formula  symmetry  system  method  remark  result  lab value
HfZrSi2O8  I-4m2  Ge substituting for Si (site 2 of 2), 1 in 6  DFT (PBEsol)  -  calculated maximum gap around the Fermi energy 4.734 eV; calculated gap between the highest occupied and lowest unoccupied levels 4.734 eV  -
CuZn2GaS4  I-42m  neutral Ga-on-Cu antisite, 32-atom cell  AM05  -  calculated maximum gap around the Fermi energy 0.571 eV; calculated gap between the highest occupied and lowest unoccupied levels 0.571 eV  -
trigonal In₂PAs  P3m1  -  HSE06 hybrid DFT  -  calculated maximum gap around the Fermi energy 0.782 eV; calculated gap between the highest occupied and lowest unoccupied levels 0.782 eV  -
α-FeF₃  -  under +1.5% of biaxial strain in the (0001) plane  PBEsol0  -  calculated maximum gap around the Fermi energy 6.242 eV; calculated gap between the highest occupied and lowest unoccupied levels 6.242 eV; max. atomic spin moment ms 4.128 Bohr magnetons  unstrained FeF3 (rhombohedral, R-3c): ordered moment 4.45 μB (for Fe, neutron diffraction)
orthorhombic SnGeO₄  Cmmm  neutral vacancy on the oxygen sublattice (V_O) (next to 2 Ge and 1 Sn), 24-atom cell  DFT (PBEsol)  -  calculated maximum gap around the Fermi energy 1.629 eV; calculated gap between the highest occupied and lowest unoccupied levels 1.629 eV  -
orthorhombic Sn₂SiGeO₈  Immm  -  PBE0@PBE  -  calculated maximum gap around the Fermi energy 4.131 eV; calculated gap between the highest occupied and lowest unoccupied levels 4.131 eV  -
rhombohedral Y₂O₃  R3̄c  neutral interstitial hydrogen atom (Hᵢ), 30-atom cell  HSE06@PBE  doubtful  calculated maximum gap around the Fermi energy 2.627 eV  undoped Y2O3 (Ia-3): band gap 5.5 eV
Sb4Te5Se  P1  neutral Se-on-Te antisite (site 5 of 5), 30-atom cell  PBE0@PBE  -  calculated maximum gap around the Fermi energy 0.753 eV; calculated gap between the highest occupied and lowest unoccupied levels 0.753 eV  -
hexagonal SiC  P6̄m2  -  GFN1-xTB (tight binding)  -  calculated maximum gap around the Fermi energy 2.249 eV; calculated gap between the highest occupied and lowest unoccupied levels 2.249 eV  SiC (6H, P63mc): band gap 2.9 eV
trigonal HfZrS₃Se  P3m1  bromine-on-sulfur substitution (Br_S) (site 1 of 3), 1 in 12  rSCAN  -  calculated maximum gap around the Fermi energy 0.450 eV; calculated gap between the highest occupied and lowest unoccupied levels 0.000 eV  -
wurtzite AlN  -  neutral interstitial lithium atom (Liᵢ), 36-atom cell  r2SCAN meta-GGA  -  calculated maximum gap around the Fermi energy 4.806 eV; calculated gap between the highest occupied and lowest unoccupied levels 0.000 eV  undoped AlN (P63mc): band gap 6.28 eV
Al2TaNbN4O2  P1  -  WC  -  calculated maximum gap around the Fermi energy 2.719 eV; calculated gap between the highest occupied and lowest unoccupied levels 2.719 eV  -
KLaC4  C2  neutral La vacancy, 24-atom cell  DFT (PBEsol)  -  calculated maximum gap around the Fermi energy 2.135 eV; calculated gap between the highest occupied and lowest unoccupied levels 0.000 eV  -
monoclinic GeSi₅N₈  Pm  oxygen-on-nitrogen substitution (O_N) (site 6 of 8), 1 in 24  r2SCAN+rVV10  -  calculated maximum gap around the Fermi energy 3.919 eV; calculated gap between the highest occupied and lowest unoccupied levels 0.000 eV  -
GaBAs2  R3m  -  HSE06@PBE  -  calculated maximum gap around the Fermi energy 1.042 eV; calculated gap between the highest occupied and lowest unoccupied levels 1.042 eV  -
tetragonal Mg₂SSe  P4̄m2  -  r2SCANh+D4  -  calculated maximum gap around the Fermi energy 4.031 eV; calculated gap between the highest occupied and lowest unoccupied levels 4.031 eV  -